Compound & Functional & Remark & Periphery-diffusion hopping rate per path along the foot of the step at 25 °C [s⁻¹] & Periphery-diffusion hopping rate per path along the foot of the step at 100 °C [s⁻¹] & Periphery-diffusion hopping rate per path along the foot of the step at 250 °C [s⁻¹] & Periphery-diffusion hopping rate per path along the foot of the step at 400 °C [s⁻¹] \\
\hline
Au monomer at a close-packed step on Cu(100) & transition-state theory on r2SCAN+rVV10 & this method missed its lab check on barriers & 5.8e+06 & 7.7e+07 & 1.5e+09 & 7.4e+09 \\